DFT results

crystal	case	theory	remark	result
interstitial oxygen near the interface between amorphous SiO$_2$ and the underlying amorphous InGaZnO$_4$	in the amorphous InGaZnO$_4$ layer, 4.7 Å away from interface 1, +2 state bound to 1 In + 1 O + 1 Zn, -2 state to 1 Ga + 1 In + 1 Zn	TASK	one site in one model; a metastable level in HSE06; not converged with the cell's size; the same calculation in HSE06 missed its lab check	(0/-1) charge transition level above the VBM of amorphous InGaZnO$_4$ 1.38 eV
Ga vacancy near the interface of amorphous Al$_2$O$_3$ on amorphous InGaZnO$_4$	2.2 Å from interface 1 on the amorphous InGaZnO$_4$ side	TASK	one site in one model; the glass itself may hold the carrier; includes a wider rearrangement of the stack; an unsure charge correction; the same calculation in HSE06 missed its lab check	(+1/-1) charge transition level above the VBM of amorphous InGaZnO$_4$ 0.65 eV; (0/-1) charge transition level above the VBM of amorphous InGaZnO$_4$ 0.05 eV